Crystal & Symmetry & System & Method & Remark & Site spin magnetisation (Voronoi-cell integration) [electrons] \\
\hline
monoclinic HfO$_2$ & P2$_1$/c & pair made of Hf-site Y and Hf-site Ti, charge 0, spin 1/2, about C1 symmetry, nucleus: Y with 7 O at 2.15 to 2.46 Å, part of the defect, 4.54 Å from the atom with the most spin & DD-PBE0 on HSE06 geometries & a lower, rearranged state exists & 0.006 \\
diamond cubic Si & Fd-3m & In on Si's site next to interstitial Cr, charge 0, spin 5/2, about C3v symmetry, nucleus: Si with 3 Si at 2.33 to 2.37 Å, 1 In at 2.60 Å and 1 Cr at 2.81 Å, 2.81 Å from the atom with the most spin, mean of 3 alike & DD-PBE0 on HSE06 geometries & - & 0.059 \\